Relaxed structures from a DFT study of interstitial H next to interstitial H in GaSb (F-43m)

They can include metastable forms, forms that only their symmetry keeps from distorting, and reference structures, such as a clean host or a free molecule. Many lattices were held, and may come from another functional. Learned potentials proposed many of the starting structures, and made any amorphous part.

A supercell with the defect (32 Ga, 2 H and 32 Sb atoms), relaxed in r2SCAN:
66
Lattice="0.0002 0 -12.2639 12.2651 0 -0.0002 0 -12.2653 0" pbc="T T T"
Ga 6.137 -6.135 -12.26
Ga 0.002 -0.002 -12.261
Ga 9.222 -9.223 -12.24
Ga 3.046 -3.049 -12.235
Sb 1.534 -10.732 -10.73
Sb 7.664 -10.74 -10.724
Sb 4.599 -7.665 -10.728
Sb 10.739 -7.666 -10.723
Sb 1.526 -4.602 -10.723
Sb 7.665 -4.598 -10.728
Sb 4.6 -1.528 -10.725
Sb 10.732 -1.534 -10.73
Ga 0.001 -9.201 -9.196
Ga 6.131 -9.2 -9.2
Ga 3.064 -6.135 -9.197
Ga 9.198 -6.133 -9.2
Ga 0.002 -3.063 -9.197
Ga 6.132 -3.065 -9.198
Ga 3.064 -0.001 -9.197
Ga 9.2 -0.001 -9.196
Sb 4.6 -10.74 -7.671
Sb 10.732 -10.733 -7.664
Sb 1.531 -7.668 -7.667
Sb 7.667 -7.669 -7.671
Sb 4.599 -4.6 -7.669
Sb 10.741 -4.604 -7.672
Sb 1.536 -1.536 -7.663
Sb 7.664 -1.53 -7.667
Ga 3.047 -9.227 -6.151
Ga 9.236 -3.041 -6.159
Ga 9.197 -9.198 -6.132
Ga 0.002 -6.135 -6.132
Ga 6.132 -6.135 -6.143
Ga 3.069 -3.067 -6.131
Ga 0.002 0 -6.135
Ga 6.132 0 -6.132
Sb 1.527 -10.74 -4.598
Sb 7.665 -10.735 -4.6
Sb 4.572 -7.698 -4.629
Sb 10.734 -7.667 -4.6
Sb 1.53 -4.599 -4.6
Sb 7.7 -4.567 -4.632
Sb 4.599 -1.53 -4.598
Sb 10.74 -1.526 -4.596
H 6.425 -6.004 -3.252
Ga 9.197 -12.263 -3.066
Ga 6.136 -9.201 -3.064
Ga 12.263 -9.2 -3.066
Ga 3.053 -6.134 -3.066
Ga 9.205 -6.136 -3.062
Ga 0.001 -3.065 -3.064
Ga 6.133 -3.057 -3.065
Ga 3.064 -0.001 -3.064
H 5.783 -6.223 -2.925
Sb 4.598 -10.734 -1.535
Sb 10.739 -10.741 -1.533
Sb 1.527 -7.669 -1.53
Sb 7.703 -7.704 -1.494
Sb 4.572 -4.571 -1.5
Sb 10.734 -4.597 -1.532
Sb 1.531 -1.531 -1.531
Sb 7.667 -1.528 -1.531
Ga 6.13 -12.263 -0.001
Ga 3.067 -9.198 0
Ga 12.262 -6.133 0
Ga 9.197 -3.065 0

A supercell with the defect (32 Ga, 2 H and 32 Sb atoms), relaxed in HSE06:
66
Lattice="0.0002 0 -12.2639 12.2651 0 -0.0002 0 -12.2653 0" pbc="T T T"
Ga 6.137 -6.135 -12.26
Ga 0.002 -0.001 -12.262
Ga 9.222 -9.221 -12.242
Ga 3.046 -3.048 -12.235
Sb 1.534 -10.732 -10.731
Sb 7.664 -10.739 -10.725
Sb 4.598 -7.664 -10.729
Sb 10.738 -7.666 -10.724
Sb 1.527 -4.602 -10.724
Sb 7.665 -4.598 -10.728
Sb 4.6 -1.527 -10.725
Sb 10.732 -1.533 -10.731
Ga 0.001 -9.201 -9.196
Ga 6.131 -9.2 -9.2
Ga 3.065 -6.135 -9.196
Ga 9.198 -6.133 -9.2
Ga 0.002 -3.063 -9.198
Ga 6.132 -3.066 -9.197
Ga 3.064 -0.001 -9.197
Ga 9.2 -0.001 -9.197
Sb 4.6 -10.739 -7.671
Sb 10.732 -10.732 -7.665
Sb 1.53 -7.668 -7.667
Sb 7.666 -7.668 -7.67
Sb 4.599 -4.601 -7.668
Sb 10.741 -4.603 -7.673
Sb 1.536 -1.535 -7.663
Sb 7.664 -1.529 -7.669
Ga 9.236 -3.04 -6.16
Ga 3.048 -9.226 -6.149
Ga 9.198 -9.199 -6.132
Ga 0.002 -6.135 -6.132
Ga 6.133 -6.134 -6.14
Ga 3.07 -3.068 -6.131
Ga 0.002 0 -6.135
Ga 6.132 0 -6.132
Sb 1.527 -10.739 -4.598
Sb 7.665 -10.735 -4.601
Sb 4.574 -7.697 -4.627
Sb 10.734 -7.666 -4.601
Sb 1.53 -4.598 -4.6
Sb 7.701 -4.565 -4.633
Sb 4.599 -1.531 -4.598
Sb 10.74 -1.526 -4.596
H 6.426 -6.01 -3.246
Ga 9.197 -12.264 -3.066
Ga 6.136 -9.202 -3.063
Ga 12.263 -9.2 -3.066
Ga 3.054 -6.134 -3.066
Ga 9.204 -6.135 -3.062
Ga 0.002 -3.066 -3.064
Ga 6.134 -3.06 -3.065
Ga 3.065 -0.001 -3.064
H 5.78 -6.23 -2.919
Sb 4.598 -10.734 -1.535
Sb 10.738 -10.74 -1.534
Sb 1.528 -7.669 -1.53
Sb 7.7 -7.702 -1.497
Sb 4.573 -4.571 -1.502
Sb 10.734 -4.598 -1.533
Sb 1.53 -1.531 -1.532
Sb 7.666 -1.529 -1.532
Ga 6.131 -12.264 0
Ga 3.068 -9.199 0
Ga 12.263 -6.133 0
Ga 9.198 -3.066 0

A supercell with the defect (32 Ga, 2 H and 32 Sb atoms), relaxed in PBEsol:
66
Lattice="0.0002 0 -12.2639 12.2651 0 -0.0002 0 -12.2653 0" pbc="T T T"
Ga 6.138 -6.136 -12.262
Ga 0.002 -0.002 -12.261
Ga 9.222 -9.222 -12.241
Ga 3.048 -3.052 -12.233
Sb 1.534 -10.732 -10.731
Sb 7.664 -10.74 -10.725
Sb 4.598 -7.664 -10.729
Sb 10.739 -7.666 -10.723
Sb 1.526 -4.603 -10.723
Sb 7.664 -4.598 -10.729
Sb 4.6 -1.527 -10.725
Sb 10.731 -1.534 -10.73
Ga 0.002 -9.201 -9.195
Ga 6.131 -9.2 -9.201
Ga 3.065 -6.136 -9.195
Ga 9.197 -6.133 -9.201
Ga 0.003 -3.063 -9.197
Ga 6.133 -3.066 -9.197
Ga 3.063 -0.001 -9.196
Ga 9.2 -0.002 -9.196
Sb 4.6 -10.739 -7.672
Sb 10.732 -10.733 -7.664
Sb 1.532 -7.669 -7.665
Sb 7.667 -7.669 -7.671
Sb 4.6 -4.602 -7.668
Sb 10.742 -4.604 -7.674
Sb 1.537 -1.537 -7.662
Sb 7.663 -1.531 -7.667
Ga 9.238 -3.042 -6.158
Ga 3.051 -9.228 -6.146
Ga 9.197 -9.199 -6.132
Ga 0.003 -6.136 -6.131
Ga 6.134 -6.136 -6.141
Ga 3.072 -3.069 -6.129
Ga 0.003 -0.001 -6.135
Ga 6.132 0 -6.131
Sb 1.527 -10.74 -4.598
Sb 7.663 -10.733 -4.6
Sb 4.577 -7.694 -4.624
Sb 10.733 -7.666 -4.6
Sb 1.531 -4.599 -4.599
Sb 7.699 -4.57 -4.63
Sb 4.6 -1.53 -4.597
Sb 10.741 -1.525 -4.596
H 6.429 -5.992 -3.267
Ga 9.197 -12.263 -3.067
Ga 6.137 -9.199 -3.062
Ga 12.262 -9.201 -3.067
Ga 3.053 -6.135 -3.064
Ga 9.203 -6.137 -3.061
Ga 0.002 -3.066 -3.063
Ga 6.134 -3.059 -3.064
Ga 3.065 -0.001 -3.063
H 5.758 -6.218 -2.929
Sb 4.598 -10.733 -1.536
Sb 10.738 -10.741 -1.534
Sb 1.526 -7.67 -1.529
Sb 7.7 -7.702 -1.497
Sb 4.576 -4.575 -1.504
Sb 10.734 -4.597 -1.533
Sb 1.532 -1.532 -1.531
Sb 7.666 -1.528 -1.531
Ga 6.13 -12.263 -0.001
Ga 3.069 -9.199 0
Ga 12.262 -6.133 0.001
Ga 9.198 -3.066 0

A supercell with the defect (32 Ga, 2 H and 32 Sb atoms), relaxed in RPBE:
66
Lattice="0.0002 0 -12.2639 12.2651 0 -0.0002 0 -12.2653 0" pbc="T T T"
Ga 0.002 -0.002 -12.26
Ga 9.23 -9.23 -12.234
Ga 3.041 -3.044 -12.228
Sb 1.534 -10.732 -10.731
Sb 7.663 -10.741 -10.723
Sb 4.599 -7.662 -10.731
Sb 10.74 -7.665 -10.722
Sb 1.524 -4.605 -10.722
Sb 7.663 -4.598 -10.731
Sb 4.601 -1.526 -10.723
Sb 10.731 -1.534 -10.73
Ga 0.002 -9.202 -9.195
Ga 6.13 -9.197 -9.202
Ga 3.066 -6.135 -9.196
Ga 9.195 -6.132 -9.202
Ga 0.002 -3.062 -9.197
Ga 6.132 -3.067 -9.198
Ga 3.062 -0.001 -9.196
Ga 9.2 -0.002 -9.195
Sb 4.602 -10.74 -7.673
Sb 10.731 -10.733 -7.664
Sb 1.531 -7.668 -7.666
Sb 7.666 -7.668 -7.67
Sb 4.601 -4.602 -7.667
Sb 10.743 -4.607 -7.675
Sb 1.537 -1.538 -7.661
Sb 7.662 -1.53 -7.668
Ga 3.044 -9.234 -6.153
Ga 9.244 -3.036 -6.165
Ga 9.197 -9.198 -6.132
Ga 0.003 -6.136 -6.13
Ga 6.134 -6.135 -6.138
Ga 3.072 -3.069 -6.129
Ga 0.002 -0.001 -6.136
Ga 6.132 0 -6.13
Sb 1.525 -10.741 -4.596
Sb 7.663 -10.732 -4.6
Sb 4.569 -7.701 -4.632
Sb 10.731 -7.664 -4.6
Sb 1.532 -4.599 -4.599
Sb 7.705 -4.561 -4.638
Sb 4.6 -1.531 -4.596
Sb 10.742 -1.524 -4.594
H 6.426 -6.002 -3.254
Ga 9.194 -12.262 -3.067
Ga 6.137 -9.194 -3.063
Ga 12.261 -9.198 -3.067
Ga 3.057 -6.135 -3.065
Ga 9.197 -6.136 -3.061
Ga 0.002 -3.067 -3.064
Ga 6.134 -3.061 -3.065
Ga 3.066 -0.001 -3.063
H 5.777 -6.222 -2.926
Sb 4.599 -10.732 -1.537
Sb 10.74 -10.743 -1.535
Sb 1.528 -7.67 -1.53
Sb 7.708 -7.709 -1.489
Sb 4.568 -4.566 -1.498
Sb 10.732 -4.598 -1.534
Sb 1.53 -1.531 -1.532
Sb 7.666 -1.529 -1.532
Ga 6.13 -12.262 -0.003
Ga 3.069 -9.198 0
Ga 6.137 -6.135 -0.003
Ga 12.261 -6.133 -0.002
Ga 9.197 -3.066 -0.001
